{"compound": "diamond-cubic Ge", "space_group": "Fd-3m", "system": "Bi on Ge's site next to S on Ge's site, at the measured lattice, charge +1, C3v symmetry", "method": "DFT-PBEsol", "mean S–Ge distance over 3 neighbors of the defect S atom in a 64-site cell with one k-point [Å]": 2.410}